- θ-TaN(0001), with a full layer of NH in the places of the next N, surface N atom (bonded to 3 Ta, and to Hf of the adsorbate; level with the adsorbate-free surface's top heavy atom) beside the adsorbed product of the step N-H* + HfCl4 → N-HfCl3* + HCl, coverage 1.12 per nm²: PBEsol ΔSCF on r2SCAN+rVV10 geometries (remark: its lab check passed, but had no case like this; an idealized termination; the slab is probably too thin, so it may be 0.4 eV off; the product may have lower forms) N 1s core-level binding energy (CLBE, Fermi-level reference, aligned to one measured peak) 396.05 eV, N 1s chemical shift referenced to the substrate's own N 1s line -2.17 eV
- scandium-doped tetragonal Hf$_{0.5}$Zr$_{0.5}$O$_{2}$ (space group P42/nmc) with Sc on 6.25% of its cation sites and compensating vacancies on 1.56% of its O sites, clamped to the polar phase's (111) plane at +2% biaxial strain, in its own lowest orientation, one quasi-random Hf15Zr15Sc2O63 cell: r2SCAN+rVV10 (remark: the tetragonal cell is distorted, and is tetragonal only on average) O effective coordination number 3.3, mean bond length around O 2.142 angstrom
- diamond-cubic germanium, V$_{Ge}$-mediated Te$_{Ge}$ diffusion, path: the lowest for long-range travel, charge -2: DFT-PBEsol (remark: the same calculation in r2SCAN missed its lab check) activation volume for migration (positive when the barrier increases with pressure) -0.5 Å^3, biaxial strain sensitivity of the activation energy for migration, (001) plane, tension positive, signed minimum over orientations -4 meV/%, dE_m/dε for in-plane biaxial strain, (001) plane (ε > 0 in tension, max. over orientations) 12 meV/%, minimum strain derivative of the migration barrier over orientations, uniaxial stress along [110] (tensile strain positive) -24 meV/%, (∂E$_{m}$/∂ε)_max over orientations, uniaxial stress along [110], tension positive 23 meV/%
- pristine TiN(100), reaction Hf(NMe2)4 → C8H23HfN4* + H* (by C-H scission, on the surface's metal atoms; Hf(NMe2)4 = tetrakis(dimethylamido)hafnium) at a full inhibitor layer of butanal (bound by butanal → C4H7O* + ½ H2; 5.6 per nm²), less one molecule per cell,, 1.78 nm² cell: r2SCAN+rVV10 (remark: not checked against measurements; a higher saddle may lie on the way; an unconfirmed saddle) ΔE$_{TS}$ (vs. separated reactants) 1.57 eV, activation barrier from the adsorbed state 2.41 eV, transition-state energy difference between the inhibited and uninhibited surfaces (inhibited − uninhibited, each at its best site) 3.64 eV